Simulation summary

| formula | space group | system | theory | result |
|---|---|---|---|---|
| PbIn2S4 | No. 62 | - | perturbation theory (r2SCAN) | high-frequency dielectric constant ε∞ used in the AMSET calculation 9.2 |
| CuBeGaSe3 | C2221 | temperature: 600, bands: hse06, carriers: electrons, doping: 19 | strained cells' stresses (r2SCAN) | AMSET input longitudinal modulus 125 GPa |
| CuAlSeS(011) surface | No. 24 | - | DFT-r2SCAN | γ_surf 0.55 J/m2 |
| ZrIrAl5 | No. 123 | - | DFT-r2SCAN | ρ 5.85 g/cm^3; energy above the lowest-energy combination of other phases 18 meV per atom; electronic DOS g(EF) 0.31 per eV per atom |